Pb3S2Se (100) (Imm2, #44), d_slab = 8.6 Å by HSE06@PBE → ionisation energy 5.21 eV
Al2PAs (11-20) (P3m1, #156), d_slab = 4.0 Å by DFT (PBE) → ionisation energy 5.81 eV